First-principles data

| crystal | system | functional | remark | ²⁹Si Fermi contact term [MHz] | ²⁹Si dipolar hyperfine coupling T (A∥ = a_iso + 2T) [MHz] |
|---|---|---|---|---|---|
| silicon | Sb(Si)–Cᵢ complex, charge +2, spin 1/2, about Cs symmetry, nucleus: Si with 1 C at 1.82 Å, 2 Si at 2.33 Å and 1 Sb at 2.68 Å, 1.82 Å from the atom with the most spin | PBEsol on HSE06 geometries | another electronic state than HSE06's; the isotropic part lacks core polarization | 8.01 | 0.54 |